Computed values

1. MnAlF5 (space group Immm): r²SCAN+U absolute value of the nuclear quadrupole coupling constant of aluminum 3.88 MHz, highest-frequency Al NQR line 1.10 MHz
2. NaAlH3 (space group Imm2): DFT-r2SCAN absolute value of the nuclear quadrupole coupling constant of aluminum 6.24 MHz, highest-frequency Al NQR line 1.73 MHz